single Mn atom on freestanding pristine monolayer 1T-TiS2, in its adsorbed configuration / r2SCAN+rVV10 (remark: the spin state depends on the k-mesh) / Hirshfeld moment on Mn: 4.26 μ_B / net magnetic moment (spin): 3.6 μ_B